According to r2SCAN ΔSCF on r2SCAN+rVV10 geometries, an O atom (bonded to C, and to Al of the surface) of intact adsorbed hexafluoroacetylacetone (enol) on amorphous Al2O3 bearing 7.2 OH groups per square nanometer (surface coverage 0.90 nm⁻²) (remark: not checked against measurements; one small patch, and a learned potential made the glass; the surface is metastable, as it has a lower form) has a core-level O 1s binding-energy shift (relative to O bonded to C in gaseous Hhfac) of -1.20 eV, an initial-state part of the O 1s shift (relative to O bonded to C in gaseous Hhfac) of -0.31 eV and a final-state (screening) part of the O 1s shift (relative to O bonded to C in gaseous Hhfac) of -0.89 eV.
At the rev-vdW-DF2//r2SCAN+rVV10 level, the reaction Al* + F* + HI(g) → AlI* + HF(g) at a top Al atom (originally bonded to 5 F) on a-AlF3 (in-plane supercell area: 1.39 nm2) (remark: not checked against measurements; one site of one small amorphous model) shows an energy of reaction for ligand uptake of 0.50 eV.
According to HSE, Lu5Pb3 in P6_3/mcm (r2SCAN-relaxed structure) has a resistivity–mean free path product for transport along a, constant-λ approximation of 50.2 ×10⁻¹⁶ Ω m², a ρ₀λ product along c (constant mean free path approximation) of 30.9 ×10⁻¹⁶ Ω m² and a product of bulk resistivity and electron mean free path ρ0λ (constant λ, conductivity averaged over directions) of 41.6 ×10⁻¹⁶ Ω m².
At the HSE level, Cr on the Si site (Cr(Si)) in α-quartz SiO2 in P3_221 (charge 0, spin 1, about C2 symmetry, nucleus: Cr with 4 O at 1.74 Å, part of the defect and with the most spin) shows a Voronoi atomic spin population ρ of 1.807 electrons, a s-projected spin magnetization within the atom's PAW sphere of 0.015 electrons, a net p-electron spin within the atom's projector augmented-wave sphere of 0.006 electrons and a d-projected spin magnetization within the atom's PAW sphere of 1.804 electrons.